Task: estimate the PBEsol+SOC result for trigonal Cr3Co4Ge2 in P-3m1.
Answer: magnetic moment 0.77 μB per atom

Task: estimate the PBEsol result for orthorhombic MnCoNi4 in Pmm2 (P = 5 GPa).
Answer: magnetic moment 0.90 μB per atom

Q: What does mTASK give for Mn2Ge3S2Se3 in R3m (at 0.5 GPa)?
A: The magnetic moment is 1.00 μB per atom.

Task: estimate the r2SCAN-L result for rhombohedral NiGeF6 in R-3.
Answer: magnetic moment 0.25 μB per atom

Task: estimate the WC result for tetragonal Rh2Fe3 in I4/mmm.
Answer: magnetic moment 2.21 μB per atom
Measurements on Fe0.6Rh0.4 (alloy) find a saturation moment per atom of 2.26 μB (0 K).

Q: What does PBEsol+SOC give for monoclinic Fe2CoNi3 in P2/m (same cell size and shape as Fe2CoPt3)?
A: The magnetic moment is 1.64 μB per atom.

Q: What does r2SCAN+rVV10 give for ZnCu3O4 in Pmm2?
A: The magnetic moment is 0.29 μB per atom.

Task: estimate the EV93 result for monoclinic BaMnSO in P21/m.
Answer: magnetic moment 0.00 μB per atom

Q: What does MGGAC give for tetragonal V2MnRu2Ir in I4/mmm (remark: not the ground state)?
A: The magnetic moment is 0.92 μB per atom.

Q: What does PBEsol give for rhombohedral CaMnF6 in R-3 (-3% strain applied along the [0001] axis)?
A: The magnetic moment is 0.38 μB per atom.

Q: What does PBEsol give for orthorhombic Mn4Zn3GaSi4 in Amm2 (same cell size and shape as Mn4Zn3GaGe4)?
A: The magnetic moment is 0.64 μB per atom.

Task: estimate the TASK result for cubic Ni2SiO4 (nickel orthosilicate) in Fd-3m (biaxial ε∥ = +0.8%, (110) plane).
Answer: magnetic moment 0.57 μB per atom

Q: What does WC give for trigonal BaMnWO6 in P312 (+1% strain applied along the [11-20] axis)?
A: The magnetic moment is 0.33 μB per atom.

Task: estimate the PBEsol+SOC result for cubic CoCuAl2 in Fm-3m (same cell size and shape as IrCuAl2) (remark: doubtful).
Answer: magnetic moment 0.00 μB per atom

Q: What does r2SCAN+rVV10 give for monoclinic MoSnO2 in C2/m?
A: The magnetic moment is 0.00 μB per atom.